r²SCAN+rVV10 predicts that a surface O atom (bonded to 3 La, and to Al of the adsorbate; 0.8 Å below the adsorbate-free surface's top heavy atom) beside the adsorbed product of the step O-AlEt2* + H2O → O-AlEt(OH)* + C2H6 (earlier: AlEt3 monomer binds at O-H and loses Et as C2H6) on hydroxylated hexagonal La2O3(0001), with 10.0 OH per nm² (coverage 0.83 per nm²) (remark: one of several forms of this termination; the surface is metastable, as it has a lower form; the product may have lower forms) has a minimum bond distance r_min(O–La) of 2.47 Å, a distance from O to its farthest bonded La neighbor of 2.59 Å and a length of the O-Al bond to the adsorbed species of 1.75 Å.